Calculated properties

| Crystal | Space group | Theory | Net moment [μB/atom] |
|---|---|---|---|
| Pd2Ca5 | C2/c, monoclinic | r2SCAN | 0.00 |